* aqueous cleavage of the Si-Si bond of SiF-Si under the dimer of a nine-atom cage cut from Si(100) and capped with H (a cluster model of silicon) by F⁻, 3 additional explicit water molecules, 1 M etchant, associative mechanism: ωB97M-V/SMD//B3LYP-D4 (remark: this method missed its lab check; the change with temperature is unreliable; rough, as its top isn't a saddle) Gibbs energy of activation at 80 °C taken as the largest increase from the reactants or any preceding minimum 73.4 kJ/mol, decadic logarithm of the Eyring–Polanyi rate per bond in s⁻¹ at 80 °C with etchant at 1 mol dm⁻³ 2.0
* the aqueous oxidation of the Si-H bond of SiH3-H by peracetic acid, 3 further explicit waters, etchant at 1 mol/L, one-step oxidation: ωB97M-V/SMD//B3LYP-D4 (remark: this method missed its lab check; the change with temperature is unreliable) Gibbs energy of activation at 80 °C taken as the largest increase from the reactants or any preceding minimum 145.4 kJ/mol, decadic logarithm of the Eyring–Polanyi rate per bond in s⁻¹ at 80 °C with etchant at 1 mol dm⁻³ -8.6
* Si–Si bond rupture in aqueous medium with F⁻ as the etching species (silicon represented by the cluster Si(SiH3)(OH)2–SiH3), 3 additional explicit water molecules, 1 M etchant, associative mechanism: ωB97M-V/SMD//B3LYP-D4 (remark: this method missed its lab check; the change with temperature is unreliable) Gibbs energy of activation at 80 °C taken as the largest increase from the reactants or any preceding minimum 53.6 kJ/mol, decadic logarithm of the Eyring–Polanyi rate per bond in s⁻¹ at 80 °C with etchant at 1 mol dm⁻³ 4.9
* water-induced Si–Cl scission in Si(OH)3-Cl under aqueous conditions, neat H₂O, associative path, 3 added explicit H₂O: ωB97M-V/SMD//B3LYP-D4 (remark: this method missed its lab check; the change with temperature is unreliable) Gibbs energy of activation at 80 °C taken as the largest increase from the reactants or any preceding minimum 48.3 kJ/mol, log10 of the per-bond transition state theory rate in s⁻¹ at 80 °C in pure H2O 5.7, Gibbs energy of activation at 160 °C taken as the largest increase from the reactants or any preceding minimum 61.7 kJ/mol, log10 of the per-bond transition state theory rate in s⁻¹ at 160 °C in pure H2O 5.5
* breaking of the Ge–F bond in aqueous [GeF4-F]⁻ by the OH⁻ ion, 3 additional explicit water molecules, 1 M etchant, associative mechanism: ωB97M-V/SMD//B3LYP-D4 (remark: this method missed its lab check; the change with temperature is unreliable; continuum solvation is poor at so high a charge) Gibbs energy of activation at 80 °C taken as the largest increase from the reactants or any preceding minimum 61.6 kJ/mol, decadic logarithm of the Eyring–Polanyi rate per bond in s⁻¹ at 80 °C with etchant at 1 mol dm⁻³ 3.8
* aqueous cleavage of the Si-Si bond of Si(SiH3)(NH2)(OH)-SiH3 (a cluster model of silicon with nitrogen) by OH⁻, 3 additional explicit water molecules, 1 M etchant, associative mechanism: ωB97M-V/SMD//B3LYP-D4 (remark: this method missed its lab check; the change with temperature is unreliable) Gibbs energy of activation at 80 °C taken as the largest increase from the reactants or any preceding minimum 51.4 kJ/mol, decadic logarithm of the Eyring–Polanyi rate per bond in s⁻¹ at 80 °C with etchant at 1 mol dm⁻³ 5.3
* hydrolytic cleavage of the zirconium–oxygen bond of the ZrO2 model compound Zr(OH)2F-OZr(OH)3 by H2O in an aqueous medium, microsolvated by 3 additional waters, hydrolysis in pure water: ωB97M-V/SMD//B3LYP-D4 (remark: this method missed its lab check; the change with temperature is unreliable; the metal has fewer neighbors than in many solids, so may react far more easily than its film; the metal may hold too few waters; ωB97M-V's barriers on metals are below measured ones; forms with a further bridge, which can be much lower, were left out) Gibbs energy of activation at 80 °C taken as the largest increase from the reactants or any preceding minimum 58.4 kJ/mol, log10 of the per-bond transition state theory rate in s⁻¹ at 80 °C in pure H2O 4.2, Gibbs energy of activation at 160 °C taken as the largest increase from the reactants or any preceding minimum 60.8 kJ/mol, log10 of the per-bond transition state theory rate in s⁻¹ at 160 °C in pure H2O 5.6
* Ti–O bond cleavage in Ti(OH)3-OTi(OH)3 (a cluster model of TiO2) by HCl in aqueous solution, pathway with the new ligand coordinating to the metal first, 3 additional explicit waters, preformed etchant complex at 1 mol/L: ωB97M-V/SMD//B3LYP-D4 (remark: this method missed its lab check; the change with temperature is unreliable; the metal has fewer neighbors than in many solids, so may react far more easily than its film; the metal may hold too few waters; ωB97M-V's barriers on metals are below measured ones; forms with a further bridge, which can be much lower, were left out) Gibbs energy of activation at 80 °C taken as the largest increase from the reactants or any preceding minimum 51.3 kJ/mol, base-10 logarithm of the per-bond Eyring rate in s⁻¹ at 80 °C and a pre-associated etchant concentration of 1 mol L⁻¹ 5.3